Calculations on a surface Ga atom (bonded to 4 N, and to Al of the adsorbate; 1.1 Å below the adsorbate-free surface's top heavy atom) beside reacted AlMe2(OiPr) (split into C4H10AlO (on Ga and N) and CH3 (on Ga)) on clean (10-10)-oriented GaN surface (at a coverage of 1.01/nm²) with HSE06 ΔSCF on r2SCAN+rVV10 geometries (remark: its lab check passed, but had no case like this; other products may be lower) yield a core-level Ga 2p3/2 binding-energy shift (relative to the substrate's own line) of 0.20 eV.
Calculations on a Ga atom (in a molecule with no bond to the surface; bonded to 2 C) of intact adsorbed GaMe3 on bare (10-10) β-Si3N4 (at a coverage of 0.76/nm²) with r2SCAN ΔSCF on r2SCAN+rVV10 geometries (remark: not checked against measurements; partly dissociated, with a bond stretched by over 18%; at best metastable, as a reacted form is lower; less sure, as electrons probably drifted into a level that the hole pulls down; a charge-transfer final state, so the main line may lie higher) yield a core-level Ga 2p3/2 binding-energy shift (relative to Ga bonded to 3 C in gaseous GaMe3) of 2.38 eV and a final-state (screening) part of the Ga 2p3/2 shift (relative to Ga bonded to 3 C in gaseous GaMe3) of -1.76 eV.
Calculations on a surface Ga atom (bonded to 5 O, and to O of the adsorbate; 1.8 Å below the adsorbate-free surface's top heavy atom) beside the adsorbed product of the step O-GaEt2* + H2O → O-GaEt(OH)* + C2H6 (earlier: GaEt3 binds at O-H and loses Et as C2H6) on hydroxylated (010) face of beta-Ga2O3 bearing 5.8 terminal and 5.8 bridging OH groups per square nanometer (at a coverage of 0.73/nm²) with PBEsol ΔSCF on r2SCAN+rVV10 geometries (remark: its lab check passed, but had no case like this; the product may have lower forms) yield a core-level Ga 2p3/2 binding-energy shift (relative to the substrate's own line) of -0.18 eV.
With PBEsol ΔSCF on r2SCAN+rVV10 geometries, we obtain for a Ga atom (bonded to 3 C, and to F of the surface) of intact adsorbed GaMe3 on AlN (0001) face with adsorbed fluorine (F/top-layer Al atomic ratio = 0.75) (at a coverage of 1.00/nm²) (remark: not checked against measurements; the slab has an unscreened polarization field; at best metastable, as a reacted form is lower; a bond of the surface opens) a core-level Ga 2p3/2 binding-energy shift (relative to Ga bonded to 3 C in gaseous GaMe3) of 0.53 eV.
Calculations on a surface Ga atom (bonded to 3 As, and to O of the adsorbate; 0.3 Å below the adsorbate-free surface's top heavy atom) beside intact adsorbed AlMe2(OiPr) on clean (110)-oriented GaAs surface (at a coverage of 0.74/nm²) with HSE06 ΔSCF on r2SCAN+rVV10 geometries (remark: its lab check passed, but had no case like this) yield a core-level Ga 2p3/2 binding-energy shift (relative to the substrate's own line) of 0.04 eV.
With PBEsol ΔSCF on r2SCAN+rVV10 geometries, we obtain for a Ga atom (in CH3Ga; bonded to C, and to 4 O of the surface) of the adsorbed product of the step O-H* + O-GaMe2* → (O)2GaMe* + CH4 (earlier: GaMe3 binds at O-H and loses Me as CH4) on rutile SnO2(110) hydroxylated to 4.7 terminal OH and 4.7 bridging OH per nm² (at a coverage of 0.78/nm²) (remark: not checked against measurements; the product may have lower forms) a core-level Ga 2p3/2 binding-energy shift (relative to Ga bonded to 3 C in gaseous GaMe3) of -0.23 eV.